Simulation summary

Crystal	Space group	Functional	Result
P4Ru6Zr	P-6m2, hexagonal	DFT-r2SCAN	average Bader volume of Zr 13.2 Å³; average Bader volume of Ru 14.2 Å³; average Bader volume of P 12.9 Å³
CaIn2Zn	Cmcm, orthorhombic	DFT-r2SCAN	Zn quadrupolar coupling constant C_Q (absolute value) 3.93 MHz; highest nuclear quadrupole resonance frequency of zinc 1.14 MHz; principal EFG component V_zz at the In site 6.43 ×10²¹ V/m²; EFG asymmetry parameter η at the In site 0.09; In quadrupolar coupling constant C_Q (absolute value) 120 MHz; highest nuclear quadrupole resonance frequency of indium 20.0 MHz
C14 Laves phase Re2Tm	-	DFT-r2SCAN	resistivity–mean free path product along the worst axis 14.3 ×10⁻¹⁶ Ω m²
Ni8RhS8	Fm-3m	DFT-r2SCAN	normalized volume derivative of the magnetic moment, (V/M)(dM/dV) 1.27; bulk modulus −V(∂P/∂V) 125 GPa
LaPdPtSb2	P4/nmm, tetragonal	DFT-r2SCAN	formation energy -0.99 eV atom⁻¹
Ir2Na2S6Sn	C2/m, monoclinic	DFT-r2SCAN	computed band gap E_g 2.06 eV
Au4Er	I4/m, tetragonal	DFT-r2SCAN	N_5d(E_F) of Er in states/(eV·Er atom) 0.56; N_5d(E_F) of Au in states/(eV·Au atom) 0.051
Sc4AsSe2S	P2/m	DFT-r2SCAN	intraband plasma frequency 3.96 eV; root-mean-square Fermi velocity 5.02 ×10⁵ m/s; bulk resistivity × electron mean free path 16.7 ×10⁻¹⁶ Ω m²; ħω_p,min 3.31 eV; max. plasma freq. 4.27 eV; ρλ product along the best axis 14.5 ×10⁻¹⁶ Ω m²